Simulation summary

At the SevenNet-l3i5 (machine-learned potential) level, a gallium atom occupying a platinum lattice site (Ga_Pt) in 1T-PtS2 (1 in 9) (remark: doubtful: it includes the strain energy of another functional's geometry) shows a substitutional energy of -0.12 eV.
At the DFT (r2SCAN) level, an arsenic atom occupying a silver lattice site (As_Ag) in chalcopyrite AgInS2 (I-42d) (1 in 8) shows a ΔV/V (per-atom volumes) of 0.887 %.
At the r2SCAN+SOC level, the Mg2N3Ta(1 1 0) surface (C2/c) (5.0 Å film) shows an E_vac − E_CBM of 2.30 eV.
According to r2SCAN+SOC, CaIrGaAl (R3m) has a DOS within ~0.2 eV of E_F of 0.356 states/eV per atom and an average v_F of 5.873 10⁵ m/s.